DFT results

Within DFT-PBE, PbSrRu$_2$O$_6$ [Fm$\bar{3}$m, #225] (at p = 6 GPa) (remark: doubtful: the run may have ended in a false, metastable or unconverged electronic or spin state) is found to have a density of states within about 0.2 eV of the Fermi level of 1.029 states/eV per atom and a largest spin moment on one atom of 0.000 μB.